Calculated properties

With optB88-vdW//rev-vdW-DF2, we obtain for the reaction Ru(hfac)2(CO)2(g) + SiH4(g) → Ru(s) + SiH3OC(CF3)(CHC(CF3)(O))(g) + Hhfac(g) + 2 CO(g) (Hhfac: hexafluoroacetylacetone (enol), hfac: hexafluoroacetylacetonate) (remark: this method missed its lab check, putting depositions too far uphill) a ΔE$_{elec}$ of reaction of 1.84 eV, a ΔG at 200 °C with each gas at 1 bar of -0.03 eV, a ΔG at 300 °C with each gas at 1 bar of -0.41 eV and a ΔG at 400 °C with each gas at 1 bar of -0.79 eV.
Calculations on an O atom (bonded to 3 In and 1 Zn at 2.03 to 2.32 Å) in amorphous In-Zn mixed oxide with a molar In-to-Zn ratio of 5:1 (defect-free, quenched sample 4) with r²SCAN with semicore states (remark: such values missed their lab check; a learned potential made the glass) yield a nuclear quadrupole coupling constant C_Q of ¹⁷O of 4.53 MHz.
Calculations on the reaction O3* → O2* + O* on Ir(111) precovered with 2.5 Me-amd per nm² (1.61 nm² cell, Me-amd: N,N'-dimethylacetamidinate) with optB88-vdW//rev-vdW-DF2 (remark: the same calculation in rev-vdW-DF2 missed its lab check on clean surfaces' barriers; no saddle was found on the path) yield an E$_{max}$(proposed path) − E(gas-phase reactant) of -3.23 eV.
Calculations on SiMe2(NMe2)2 adsorbed on amorphous HfO2 with 6.7 F per nm² (coverage 0.84 per nm², intact) with r²SCAN+rVV10 (remark: one small patch, and a learned potential made the glass; the surface is metastable, as it has a lower form) yield a shortest bond from adsorbate N to surface Hf of 2.51 Å, a maximum change in Si–N bond length upon adsorption of 0.088 Å, a maximum change in C–N bond length upon adsorption of 0.052 Å and a maximum change in C–H bond length upon adsorption of -0.016 Å.
Calculations on a surface Co atom (bonded to 9 Co, and to Ta of the adsorbate; 0.1 Å below the adsorbate-free surface's top heavy atom) beside intact adsorbed TaCl5 on clean Co(0001) (coverage 1.19 per nm²) with PBEsol ΔSCF on r²SCAN+rVV10 geometries (remark: its lab check passed, but had no case like this; its calibration, in a metal, may not carry over; about the mean of a spin-split line) yield a BE(Co 2p3/2) relative to the Fermi edge with single-line experimental calibration of 778.34 eV.
With r²SCAN ΔSCF on HSE06 geometries, we obtain for an O atom (bonded to 3 Al at 1.80 to 1.91 Å; 1.9 Å from the defect's centre; 5.2 Å into the amorphous Al2O3 from the interface) at an O vacancy with added 2 F (charge 0; 5.6 Å into the amorphous Al2O3 from the interface) in a stack of amorphous InGaZnO$_{4}$ with an amorphous Al$_{2}$O$_{3}$ overlayer (remark: atoms' shifts narrowly missed their lab check; one small model of the interface) an O 1s binding energy shift relative to the average inside the defect-free amorphous Al$_{2}$O$_{3}$ of 0.65 eV.
With r²SCAN on HSE06 geometries, we obtain for Y on the Ge site (YGe) in alpha-quartz germanium dioxide (charge 0, spin 1/2, about C1 symmetry, nucleus: Ge with 4 O at 1.73 to 1.74 Å, 4.43 Å from the atom with the most spin) (remark: a lower, rearranged state exists) a C$_{Q}$(⁷³Ge) of 7.37 MHz and a local spin population from Voronoi analysis of 0.000 electrons.
With ωB97M-V/C-PCM//B3LYP-D4, we obtain for aqueous Nb–N bond cleavage by H2O2 (O–O bond intact) in the NbO(OH)2-NHNbO(OH)2 cluster model of an oxidized niobium nitride surface (3 additional explicit H₂O, etchant at 1 mol L⁻¹, path starting with binding of the new group at the metal center) (remark: this method missed its lab check; in ωB97M-V/SMD it lies below a neighboring minimum, so is no barrier from that side; includes the metal's uptake of water; the metal may hold too few waters; forms with a further bridge, which can be much lower, were left out) a ΔG of TS1 for Nb-O bond formation at 25 °C with respect to the separate reactants of -93.0 kJ mol⁻¹.
Calculations on vanadium on the Os site in Os-Al compound OsAl (Pm$\bar{3}$m, cubic) (rich limits set by the pure elements or spontaneous vacancies, ignoring other compounds) with optB86b-vdW on r²SCAN geometries (remark: not checked against measurements) yield a solution energy of V under Os-rich conditions, relative to bulk V of 0.42 eV and a solution energy of V under Al-rich conditions, relative to bulk V of -0.32 eV.
Calculations on a single Fe adatom at a close-packed step of Nb(110) with transition-state theory on PBEsol (remark: the same calculation in r2SCAN+rVV10 missed its lab check on barriers; the adatom is metastable, as it's lower once it enters or rearranges the surface) yield a terrace hopping rate per path at 25 °C of 3e+06 s⁻¹, a terrace hopping rate per path at 100 °C of 4.4e+07 s⁻¹, a terrace hopping rate per path at 250 °C of 9.4e+08 s⁻¹ and a terrace hopping rate per path at 400 °C of 5.2e+09 s⁻¹.
Calculations on Au on the Ga site (AuGa) in zinc-blende gallium phosphide (F$\bar{4}$3m, cubic) (charge +1, spin 3/2, about Td symmetry, nucleus: Ga with 4 P at 2.36 Å, 6.67 Å from the atom with the most spin, mean of 12 alike) with HSE06 hybrid DFT (remark: the ground state is unsure) yield a local spin population from Voronoi analysis of -0.001 electrons, a s-orbital spin population in the atom's PAW sphere of -0.001 electrons, a N$_{p}$↑ − N$_{p}$↓ in the atom's PAW sphere of -0.002 electrons and a N$_{d}$↑ − N$_{d}$↓ in the atom's PAW sphere of 0.001 electrons.
With a collision-limit estimate on ωB97M-V//PBE0-D3(BJ), we obtain for the gas-phase reaction W(C6H6)2 → W(C6H6) + C6H6 (remark: not checked against measurements; a ground state's spin is unsure) a log10 of the upper limit to the high-pressure-limit rate constant (s⁻¹) at 200 °C of -23.3.
Calculations on the gas-phase abstraction Ta(CH3)3Cl2 + O → Ta(CH2)(CH3)2Cl2 + OH with ωB97X-D3(BJ) yield a C–H interatomic distance for the bond that reacts in the first reactant of 1.10 Å, a MBO of the reacting C–H bond in reactant 1 of 0.93, a q(Ta) (Hirshfeld, reactant 1) of 0.68 e and a Hirshfeld charge of the reaction-site C atom in the first reactant of -0.27 e.
With HSE06-D3(BJ)//r²SCAN+rVV10, we obtain for the reaction AsH2C(CH3)3(g) + CH3* → AsHC(CH3)3* + CH4(g) (exchange with a surface group; the molecule's H atom bonds to the surface group's C atom, and the rest of the molecule stays on the surface) at a surface Ga atom on otherwise clean (110)-oriented GaAs surface (a neighbouring As bears H, 1.35 nm² cell) (remark: not checked against measurements) an activation barrier relative to the adsorbed state of 1.27 eV, an apparent activation energy (TS relative to the separated reactants) of -0.09 eV and a backward barrier from the adsorbed products of 1.24 eV.
Calculations on an H atom (neighbours In at 1.90 Å (which has 5 O), In at 2.38 Å (5 O); nearest O at 2.44 and 2.46 Å; H at 1.48 Å) at two interstitial H from a split H2 (charge 0; as one H on metal and a hydroxyl; the metals nearest to either H are In at 1.9 Å, In at 2.4 Å, Ga at 2.4 Å, In at 2.5 Å and In at 2.9 Å) in amorphous In-Ga oxide (In:Ga = 3:1) with r2SCAN meta-GGA (remark: such values missed their lab check, which had only other elements; a learned potential made the glass) yield a NQCC C_Q for ²H of 0.034 MHz and a η$_{Q}$ of 0.50.
With r²SCAN with half a core hole, we obtain for an O atom (neighbours Ga at 1.83 Å (which has 4 O), Ga at 1.90 Å (5 O), Zn at 2.20 Å (5 O)) in amorphous In-Ga-Zn oxide (In:Ga:Zn = 1:4:1) (defect-free, quenched sample 4, rearranged to a lower form, 1 eV broadening, energy scale calibrated to ZnO's measured peak) (remark: such values missed their lab check; a learned potential made the glass) an O K-edge absorption onset at a cross section of 0.25 Mb of 532.30 eV, a spectral centroid E$_{c}$ of the oxygen K-edge absorption in the range 528 to 548 eV of 538.81 eV, a location of the 1st of 2 maxima in the O K-edge absorption cross-section of 535.1 eV and a photon energy of O K-edge absorption peak 2 of 2 of 539.9 eV.
Calculations on an In atom (bonded to 6 O; 2.78 Å from the defect) at interstitial H (charge +1; as a hydroxyl; nearest metals Ga at 2.3 Å, Ga at 2.4 Å, In at 2.8 Å, Ga at 3.0 Å and Ga at 3.0 Å) in amorphous In-Ga mixed oxide with a molar In-to-Ga ratio of 1:2 with r2SCAN meta-GGA (remark: such values missed their lab check, which had only other elements; a learned potential made the glass) yield a ¹¹⁵In NQCC (C_Q) of 226 MHz and a η$_{Q}$ of 0.23.
Calculations on an O atom (of a hydroxyl; neighbours Ga at 1.90 Å (which has 4 O), Ga at 2.04 Å (5 O); H at 0.982 Å; 0.98 Å from the defect) at interstitial H (charge +1; as a hydroxyl; nearest metals Ga at 2.3 Å, Ga at 2.4 Å, Ga at 2.6 Å, Zn at 2.6 Å and Ga at 3.1 Å) in amorphous Ga-Zn mixed oxide with a molar Ga-to-Zn ratio of 5:1 (1 eV broadening, energy scale calibrated to ZnO's measured peak) with r²SCAN with a full core hole (remark: not checked against measurements; a learned potential made the glass) yield a cross section at the 1st of 2 maxima in the O K-edge NEXAFS spectrum of 1.73 Mb and a σ$_{abs}$ at O K-edge peak 2 of 2 of 0.47 Mb.
With DFT (PBEsol), we obtain for intergranular diffusion of titanium along the Σ3(112)[1$\bar{1}$0] symmetrical tilt boundary of bcc tungsten (remark: the same calculation in r2SCAN missed its lab check) a ΔE$_{seg}$ (reference: most stable solute site in bulk W, negative = segregation favored) of 0.14 eV.
With r²SCAN+rVV10, we obtain for WF$_{6}$ on the pristine TiO$_{2}$-terminated (001) surface of tetragonal SrTiO$_{3}$ (coverage 0.83 per nm², intact) (remark: the real surface's reconstruction is left out; at best metastable, as a reacted form is lower in r2SCAN+rVV10) an E$_{def}$(surface) of 2.01 eV, a molecular deformation energy on adsorption of 3.68 eV, an adsorbate-surface interaction energy E$_{int}$ at the adsorbed geometry of -8.23 eV and an E$_{c}$^nl contribution to E$_{ads}$ of -0.43 eV.
With r2SCAN meta-GGA, we obtain for InGaZnO4 (R3m) with Ce on 6.25% of the Ga sites (7.7×10²⁰ cm⁻³) (crystal with Ga and Zn in separate layers, periodic array of neutral dopants, at the undoped r2SCAN lattice, no spin-orbit coupling) (remark: not checked against measurements; its carriers are neither clearly free nor bound) a total magnetic moment per dopant of 0.71 μ_B, a μ(Ce) of 0.54 μ_B and a magnetization on the sites adjacent to Ce of -0.04 μ_B.
With r²SCAN molecular dynamics, we obtain for one impact of a neutral 35 eV Ar atom on GaN(0001) with an Cl to top-Ga ratio of 3:4 (incident along the normal, on a line that passes 1.42 Å from Cl 1.8 Å above the top and 0.16 Å from Ga 0.1 Å below the top, slab at 0 K, depths below the host's highest atom, negative above it) (remark: the total energy wasn't well conserved; one trajectory, not a mean) a projectile kinetic energy E$_{k}$ at time 1 fs of 35.03 eV, a projectile kinetic energy E$_{k}$ at time 6 fs of 34.96 eV, a projectile kinetic energy E$_{k}$ at time 11 fs of 34.19 eV, a projectile kinetic energy E$_{k}$ at time 16.2 fs of 30.82 eV, a projectile kinetic energy E$_{k}$ at time 21.7 fs of 24.32 eV and a projectile kinetic energy E$_{k}$ at time 28 fs of 20.82 eV.
With LAK on r²SCAN geometries, we obtain for a Zn atom (bonded to 4 O; 2.54 Å from the defect) at interstitial H (charge +1; as a hydroxyl; nearest metals In at 2.4 Å, Zn at 2.5 Å, Zn at 2.6 Å, In at 2.6 Å and In at 2.6 Å) in amorphous indium gallium zinc oxide with an atomic ratio of In:Ga:Zn = 3:1:1 (remark: such values missed their lab check; a learned potential made the glass) a C_Q (e²qQ/h) of ⁶⁷Zn of 25.0 MHz.
Calculations on TaCl$_{4}$(Me-amd)(g) → TaCl$_{4}$(g) + Me-amd(g) (Me-amd: N,N'-dimethylacetamidinato) with ωB97M-V//ωB97X-D3(BJ) (remark: not checked against measurements) yield a dissociation energy at 0 K of 4.00 eV.